Simulation summary

r2SCAN meta-GGA gives BClO3Zn2 in R-3c, #167 a calculated E_gap of 4.15 eV.
HSE06 hybrid DFT gives LiPdH2F8 in P-1 a calculated E_gap of 1.60 eV.
HSE06 hybrid DFT predicts that BiMgO6Pt in P4_2nm, #102 has a calculated E_gap of 0.95 eV.
r2SCAN meta-GGA predicts that Cs3Ag2O4 in Cmcm has a calculated E_gap of 0.84 eV.
HSE06 hybrid DFT gives CsEuSe3Zn in Cmcm, #63 a calculated E_gap of 0.46 eV.
r2SCAN meta-GGA gives AuCuS3Se in P2_1/m, #11 a calculated E_gap of 0.52 eV.
r2SCAN meta-GGA gives Zr2MnIn in Pmma a calculated E_gap of 0.00 eV.
HSE06 hybrid DFT gives O6TlUV in C2, #5 a calculated E_gap of 3.88 eV.
HSE06 hybrid DFT predicts that GaIn3Sb4 in I-42m, #121 has a calculated E_gap of 0.43 eV.
r²SCAN+rVV10 predicts that ClCuGa2Se3 in Cm, #8 has a calculated E_gap of 0.90 eV.
r2SCAN meta-GGA predicts that BaF6Te in P2_1/c, #14 has a calculated E_gap of 5.72 eV.
HSE06 hybrid DFT gives AtCl5Rb6 in C2/m, #12 a calculated E_gap of 4.97 eV.